DFT results

[r²SCAN] SnTlFe6 (space group P4/mmm, No. 123), ISPIN = 1: density of states within about 0.2 eV of the Fermi energy = 2.056 states/eV per atom
[SG4] RuNi3Ge2Si2 (space group Amm2), +2% uniaxial strain along [010], other dimensions held: density of states within about 0.2 eV of the Fermi energy = 0.207 states/eV per atom
[r²SCAN] Mn2CaO5 (space group Pmmn, No. 59), cell parameters taken from CaV2O5: magnetization M = 0.8 μB/atom
[evGW0@r2SCAN] La2Ba2O5 (space group P21/c, No. 14), -0.75% biaxial strain parallel to (001): calculated bandgap = 5.8 eV
[r²SCAN] ScO2 (space group C2/m), +1.2% biaxial strain in the (001) plane: hole effective mass (harmonic mean over directions) = 1.747 m₀, strain energy E_s = 2.868 meV/atom, mean in-plane stress σ_∥ (positive = tensile) = 3.552 GPa
[r²SCAN] Ge5Si4C (space group Imm2, No. 44), pressurized to 5 GPa: unit cell dimension a = 3.698 angstrom, unit cell dimension b = 3.743 angstrom, unit cell dimension c = 26.42 angstrom, ρ_calc = 4.428 g/cm³, mean distance to the closest neighbouring atom = 2.251 angstrom, shortest Ge–neighbor distance in the first coordination shell = 2.148 angstrom
[MACE-MPA-0 (machine-learned potential)] Al4Fe5Ge (space group P4/mmm, No. 123): elastic stiffness coefficient c44 = 133.3 GPa, ν_H = 0.239, longitudinal wave velocity of the polycrystalline aggregate = 6.479 km s⁻¹, polycrystalline transverse sound velocity = 3.795 km s⁻¹, Debye temperature from elastic constants = 552.4 K
[r²SCAN] RhRu3Ni2Pt2 (space group I4mm, No. 107): density of states within about 0.2 eV of the Fermi energy = 1.190 states/eV per atom